Simulation summary

Formula	Space group	System	Functional	Result
diindium triselenide	Cmc21, #36	carriers: both	DFT-HSE06	minimum vertical separation between the two lowest conduction bands near the CBM (HSE06, up to 5 eV) 0.56 eV; smallest eigenvalue of the HSE06 hole effective mass tensor 0.30 m₀; largest principal hole effective mass (HSE06) 3.39 m₀; assured valence-band density of states effective mass at the HSE06 level 2.47 m₀; hole Fermi surface complexity factor (HSE06) 6.5; assured Nv*K* for holes (HSE06) 6.5
zinc tin nitride	P-4m2, #115	-	DFT-HSE06	minimum vertical separation between the two lowest conduction bands near the CBM (HSE06, up to 5 eV) 2.52 eV
ZrTeSe2	Pm, #6	-	DFT-HSE06	minimum vertical separation between the two lowest conduction bands near the CBM (HSE06, up to 5 eV) 0.12 eV; averaged effective mass of the heavier carrier type with the HSE06 hybrid functional 0.54 m₀; electron–hole directional contrast (HSE06) 99.9
GeOsS	Pmn21, #31	-	DFT-HSE06	minimum vertical separation between the two lowest conduction bands near the CBM (HSE06, up to 5 eV) 0.33 eV